Simulation summary

When the gas-phase dissociation Al(OSiH3) → Al + SiH3O is calculated with PBE0-D3(BJ)//ωB97X-D3(BJ) (remark: not checked against measurements), the D_0 is 5.68 eV.